Simulation summary

(110)-oriented silicon in which every top surface atom carries one F atom, etch step (*Si)SiF3 + H2O(g) → *SiH + SiF3(OH)(g) (H2O breaking the last Si-Si back bond; once the site has reacted with 2 F2), A_cell = 1.25 nm²
functional: HSE06-D3(BJ)//r2SCAN+rVV10
remark: its k-points omit Γ, so the gap may be too wide; may include the relief of strain in an etched pit
computed gap of the thin slab with its surface states (after the step, with any gaseous product gone): 2.46 eV
highest occupied level of the slab (after the step, with any gaseous product gone, relative to vacuum): -7.42 eV
lowest unoccupied level of the slab (after the step, with any gaseous product gone, relative to vacuum): -4.96 eV